DFT results

With AM05, we obtain for W4Al3InO16 (space group P-1) (remark: doubtful: it includes the strain energy of another functional's geometry) an E$_{mix}$ (ref. WAlO$_4$ and WInO$_4$, both I41/a) of 31.37 meV/atom.